PBEsol predicts that the band of the Si-O stretch of O bonded to Hf and Si (mixed with the Hf-O stretch of O bonded to Hf and Si; one mode per cell) at the reacting site before the step O-HfCl3* + O → O-HfOCl2* + Cl (earlier: HfCl4 binds at O-H and loses Cl as HCl) on alpha-cristobalite SiO2 (101) surface carrying 4.9 × 10¹⁴ single silanols/cm² (A_cell = 1.6 nm²) has a mean length of the stretching bonds of 1.629 Å. HSE06-D3(BJ)//r2SCAN+rVV10 with a ωB97M-V cluster correction gives the etch step (*Si)2(*SiH)Si(NH2) + H2O(g) + H2O(g) → (*Si)2Si(NH2)(OH) + *SiH2 + H2O(g) (H2O breaking the Si-Si dimer bond, with a second H2O as the proton's relay) on Si(100)-(2×1), with one NH2 and one H on each dimer, and every NH2 on the same side of the row (1.18 nm² cell) (remark: r2SCAN+rVV10 missed its lab check on barriers; the saddle may be that of another motion) an activation barrier (from the adsorbed state) of 1.66 eV, a transition-state energy (relative to the separated reactants) of 0.61 eV and a reverse barrier (from the adsorbed products) of 2.16 eV. rev-vdW-DF2 predicts that Si3H8 on silicon-terminated tetragonal MoSi2(112) with a pre-existing CO coverage of 9.7 per nm² (lateral cell area: 1.24 nm²) (remark: the surface itself rearranges; the layer rearranges into a lower form than its reference; the layer has a lower arrangement that the search missed; may include a further rebuilding of the surface) has a shortest bond from adsorbate H to surface Si of 1.76 Å, a longest Si-H bond length within the adsorbate of 1.60 Å and a Si-Si bond length within the adsorbate of 2.35 Å. HSE06 predicts that N_O-Mg_Al in α-Al2O3 (space group R-3c) (charge +3, spin 1/2, about C1 symmetry, nucleus: Al with 6 O at 1.84 to 1.97 Å, 2.73 Å from the atom with the most spin) has a quadrupole coupling eQVzz/h of ²⁷Al of 3.29 MHz, a field-gradient asymmetry η of 0.41, a net spin on the atom (in its Voronoi cell) of 0.008 electrons, a net s spin on the atom (in its PAW sphere) of 0.002 electrons, a net p spin on the atom (in its PAW sphere) of 0.004 electrons and a net d spin on the atom (in its PAW sphere) of 0.002 electrons. r2SCAN predicts that oxygen vacancy with incorporated nitrogen near the interface of amorphous SiO2 on amorphous InGaZnO4, model 2 (0.5 Å into the a-SiO2 from interface 2) (remark: one site in one model; includes a wider rearrangement of the stack; not checked against measurements) has a passivation reaction energy (negative if exothermic) exchanging atoms with N2 molecules (Fermi level at mid-gap of amorphous InGaZnO4) of 1.29 eV and a passivation reaction energy (negative if exothermic) from NH3, releasing 3/2 H2 (Fermi level at mid-gap of amorphous InGaZnO4) of 2.28 eV. RPBE//rev-vdW-DF2 predicts that the reaction Ni(CH2CHCH2)2* → Ni(CH2CHCH2)* + CH2CHCH2* on Ni-terminated δ-Ni2Si(100) (axes b < a < c) precovered with 7.6 H per nm² (lateral cell area: 1.05 nm²) (remark: it binds differently on the clean surface) has an energy of the transition state less that on the clean surface, both relative to the gas of 0.38 eV. ωB97M-V/SMD//B3LYP-D4 with no outer waters predicts that the conversion of [Pt(OH)4(H2O)2] to [Pt(CH3N5)(OH)4(H2O)] in water with uptake of CH3N5 and release of H2O (ligand, in any protonation state: 5-aminotetrazolate) (remark: not checked against measurements, and ωB97M-V/SMD's mean absolute error on binding constants is 9.3 log units) has a log10 of the equilibrium constant at 25 °C of 8.1 and a standard Gibbs energy of reaction at 25 °C of -46.3 kJ/mol. HSE06 on r2SCAN geometries predicts that substitutional Cl on the C site at the Si core of the basal 90° Shockley partial dislocation in hexagonal SiC (space group P63mc) (4H polytype, Burgers vector 1/3⟨1-100⟩, line along ⟨11-20⟩, glide plane (0001), core structure: glide set, with the double-period reconstruction, one defect per 12.3 Å of line) (remark: not checked against measurements) has a transition level above the bulk valence band (+3/+2, in the bulk) of 1.85 eV, a transition level above the bulk valence band (+2/+1, in the bulk) of 2.23 eV, a transition level above the bulk valence band (+1/0, in the bulk) of 2.52 eV and a transition level above the bulk valence band (0/-1, in the bulk) of 2.86 eV. HSE06 on r2SCAN geometries gives a Zn atom (neighbours O at 1.94, 1.98 and 2.02 Å; H at 1.60 Å; nearest metal Zn at 2.65 Å; 1.6 Å from the defect) at an O vacancy holding one H (charge -1; as H on metal; the missing O was bonded to 1 Ga and 2 Zn; nearest metals Zn at 1.3 Å, Zn at 2.0 Å, Ga at 2.7 Å, Ga at 3.2 Å and Ga at 3.4 Å) in a-Ga-Zn-O (cation ratio Ga:Zn = 1:2) (remark: such values missed their lab check; a learned potential made the glass; metals trap two of the electrons, and in HSE06 such forms are almost never as stable as charge +1) a quadrupole coupling C_Q of ⁶⁷Zn of 19.7 MHz and a field-gradient asymmetry η of 0.75. r2SCAN-D4//ωB97X-D3(BJ) predicts that the gas-phase abstraction Co(tmeda)Cl2 + OH → Co(CH3N(CH2)CH2CH2N(CH3)CH3)Cl2 + H2O (tmeda: tetramethylethylenediamine) (remark: the same calculation in ωB97M-V missed its lab check on activation energies; spin-contaminated; a far lower saddle may exist) has an activation enthalpy at 298 K (from separated reactants, triplet path) of -106.1 kJ/mol. transition-state theory with Eckart tunneling on PW6B95-D3(BJ)//ωB97X-D3(BJ) predicts that the gas-phase ligand exchange MoO2I2 + Al(N(CH3)2)3 → MoO2(N(CH3)2)I + Al(N(CH3)2)2I (remark: not checked against measurements; overstated, as the saddle lies below the reactants; the pair may be trapped as a complex) has a log10 of the rate constant in cm³ molecule⁻¹ s⁻¹ (100 °C, high-pressure limit) of -10.7, a log10 of the rate constant in cm³ molecule⁻¹ s⁻¹ (200 °C, high-pressure limit) of -12.0, a log10 of the rate constant in cm³ molecule⁻¹ s⁻¹ (300 °C, high-pressure limit) of -12.8 and a log10 of the rate constant in cm³ molecule⁻¹ s⁻¹ (400 °C, high-pressure limit) of -13.4. DD-RSH-CAM predicts that the point defect K_Mg in cubic ordered Mg0.75Cd0.25Te (space group P-43m) (chemically ordered alloy) (remark: this charge state isn't settled) has a distance from the K atom to its nearest neighbour, Te (charge -1) of 3.19 Å and a displacement of the K atom from the lattice site (charge -1) of 0.07 Å. PBEsol on HSE06 geometries gives an O vacancy with added 2 H (charge +4; 2.1 Å into the amorphous In3GaZn2O8 from the interface; nearest its centre are H at 1.5 Å, H at 1.6 Å and O at 1.9 Å) in a stack of amorphous HfO2 on an amorphous In3GaZn2O8 substrate (remark: atoms' shifts narrowly missed their lab check; one small model of the interface; includes a wider rearrangement of the stack; the passivant doesn't stay bonded at the defect) an initial-state Ga 2p binding-energy shift caused by the defect (one atom 3.1 Å from the defect's centre, the higher in value of 2 sorts there) of 0.81 eV, an initial-state In 3d binding-energy shift caused by the defect (one atom 3.7 Å from the defect's centre) of 0.82 eV, an initial-state O 1s binding-energy shift caused by the defect (one atom 3.7 Å from the defect's centre) of 0.76 eV, an initial-state O 1s binding-energy shift caused by the defect (one atom 3.8 Å from the defect's centre) of 1.44 eV, an initial-state Zn 2p binding-energy shift caused by the defect (one atom 3.8 Å from the defect's centre, the lower in value of 2 sorts there) of 0.47 eV and an initial-state Zn 2p binding-energy shift caused by the defect (one atom 3.8 Å from the defect's centre, the higher in value of 2 sorts there) of 0.89 eV. r2SCAN+rVV10 gives the reaction Hf-O + H2S → Hf-SH + H-O of one molecule with one Hf-O bond in amorphous HfO2 (at one 2.08 Å bond picked for a low transition state and for a low product, with the attacked Hf bonded to 6 O, and the leaving O to 3 Hf at angles of 106° and 147° to the bond, in the product) (remark: a learned potential made the glass; other bonds change too; the attacked bond doesn't fully break) a Bader charge of the attacked Hf of 2.61 e, a Bader charge of the leaving O of -1.35 e, a Bader charge of the molecule's S of -0.63 e and a Bader charge of the transferred H of 0.64 e. PBE0-D3(BJ)/SMD//B3LYP-D4 predicts that the aqueous cleavage of the Si-O bond of Si(OH)3-OB(OH)3⁻ (a cluster model of borosilicate glass) by HO2⁻ (keeping its O-O bond) (associative pathway, 3 additional explicit waters, etchant concentration 1 mol/L) (remark: this method missed its lab check; continuum solvation is poor at so high a charge) has a Gibbs energy of the reactant complex relative to the separated reactants (25 °C) of -3.5 kJ/mol, a Gibbs energy of the first transition state relative to the separated reactants (Si-O forms, 25 °C) of 42.7 kJ/mol, a Gibbs energy of the intermediate relative to the separated reactants (adduct, 25 °C) of 32.0 kJ/mol, a Gibbs energy of the second transition state relative to the separated reactants (Si-O breaks and 2 H transfers, 25 °C) of 62.9 kJ/mol and a Gibbs energy of the product complex relative to the separated reactants (25 °C) of 15.2 kJ/mol. r2SCAN-D4/SMD//B3LYP-D4 predicts that Si–H hydrolysis of SiH3-H (aqueous, NH3-assisted) (associative pathway, 3 additional explicit waters, etchant concentration 1 mol/L) (remark: this method missed its lab check; no saddle was found, so a constrained structure stands in for it) has a Gibbs energy of the second transition state relative to the separated reactants (Si-H breaks, 25 °C) of 83.9 kJ/mol. ωB97M-V/SMD//B3LYP-D4 gives Si–O bond cleavage in Si(OSiH3)(OH)2-OSiH3 (a cluster model of SiO2) by F⁻ in aqueous solution (associative pathway, 2 additional explicit waters, etchant concentration 1 mol/L) (remark: this method missed its lab check) a Gibbs energy barrier at 25 °C (largest rise from the reactants or any minimum reached first) of 50.7 kJ/mol, a log10 of the Eyring rate per bond in s⁻¹ (25 °C, 1 mol/L of etchant) of 3.9 and a log10 of the second-order Eyring rate constant per bond in L mol⁻¹ s⁻¹ (25 °C, dilute limit) of 3.9. harmonic transition-state theory on optB88-vdW//rev-vdW-DF2 predicts that (CH3)2NNH2* → CH3N(CH2)NH2* + H* on Mo(110) precovered with 10.7 NH/nm² (lateral cell area: 1.12 nm²) (remark: the same calculation in rev-vdW-DF2 missed its lab check on clean surfaces' barriers; may be too fast, as any rise to the separated fragments isn't counted) has a log10 of the forward rate constant in s⁻¹ (200 °C) of 0.2, a log10 of the forward rate constant in s⁻¹ (300 °C) of 2.0, a log10 of the forward rate constant in s⁻¹ (400 °C) of 3.3 and a log10 of the reaction probability per collision from the gas (300 °C, if the layer doesn't block it) of -8.0. harmonic transition-state theory on r2SCAN+rVV10//rev-vdW-DF2 predicts that Al(CH3)3Cl_ads + Rh(PF3)2_ads → Rh(CH3)(PF3)2_ads + Al(CH3)2Cl_ads over Rh(100) (remark: the same calculation in rev-vdW-DF2 missed its lab check on barriers; a bond is so stretched that an adsorbate may be little more than its pieces; only an estimate, as no saddle converged) has a log10 of the backward rate constant in s⁻¹ (300 °C, per site at unit coverages) of -3.1. HISS predicts that Sn on Ga's site with added H near the interface of amorphous Al2O3 on β-Ga2O3(-201) (0.5 Å inside β-phase Ga2O3 from interface #1) (remark: one site in one model; a metastable level in HSE06; the same calculation in HSE06 missed its lab check) has a transition level above valence band of β-Ga2O3 (+2/+1) of 5.08 eV. r2SCAN ΔSCF on r2SCAN+rVV10 geometries gives a surface Zr atom (bonded to 6 O, and to O of the adsorbate; 1.6 Å below the adsorbate-free surface's top heavy atom) beside intact adsorbed N2O on hydroxylated (-111) surface of monoclinic ZrO2 with 4.5 bridging OH groups per nm² (areal coverage of 0.75 per square nanometer) (remark: its lab check passed, but had no case like this; less sure for a transition metal in a compound) a core-level Zr 3d5/2 binding-energy shift (relative to the substrate's own line) of -0.18 eV, an initial-state part of the Zr 3d5/2 shift (relative to the substrate's own line) of -0.30 eV and a final-state (screening) part of the Zr 3d5/2 shift (relative to the substrate's own line) of 0.12 eV. rev-vdW-DF2 predicts that the reaction AlCl3* → AlCl2* + Cl* on Al-terminated Ni2Al3(10-11) (remark: this method missed its lab check) has an activation barrier from the adsorbed reactant of 0.48 eV and an energy of the transition state relative to the gas-phase reactant of -2.08 eV. harmonic transition-state theory on rev-vdW-DF2 gives the elementary step AlH(CH3)2* → AlH(CH3)* + CH3* over Al/Cu-terminated CuAl2(101) (θ phase) (remark: this method missed its lab check on barriers; it probably has a faster way to split) a log10 of the forward rate constant in s⁻¹ (200 °C) of 9.3, a log10 of the forward rate constant in s⁻¹ (300 °C) of 9.8, a log10 of the forward rate constant in s⁻¹ (400 °C) of 10.1, a log10 of the backward rate constant in s⁻¹ (300 °C, per site at unit coverages) of 9.1 and a log10 of the reaction probability per collision from the gas (300 °C) of 0.0. LAK on r2SCAN geometries predicts that an O atom (bonded to 2 In and 2 Zn; 3.34 Å from the defect) at an O vacancy holding two H (charge 0; as two H on metals; the missing O was bonded to 2 In and 2 Zn; nearest metals In at 2.1 Å, Zn at 2.3 Å, In at 2.4 Å, Zn at 2.6 Å and Zn at 3.7 Å) in amorphous indium gallium zinc oxide with an atomic ratio of In:Ga:Zn = 5:1:3 (remark: such values missed their lab check; a learned potential made the glass) has a quadrupole coupling C_Q of ¹⁷O of 2.60 MHz.